Calculations on La6AsTe3S2 (space group C2/m) with r2SCAN+rVV10 yield a bandwidth of hyperbolic dispersion of 0.22 eV and a mean interband ε″ (800–2500 nm) of 23.